DFT results

Task: estimate the harmonic transition-state theory on RPBE//rev-vdW-DF2 result for the reaction MoH(CO)2* → Mo(CO)2* + H* on Mo(110).
Answer: log10 of the forward rate constant in s⁻¹ (200 °C) 10.2, log10 of the forward rate constant in s⁻¹ (300 °C) 10.8, log10 of the forward rate constant in s⁻¹ (400 °C) 11.1 and log10 of the backward rate constant in s⁻¹ (300 °C, per site at unit coverages) 11.3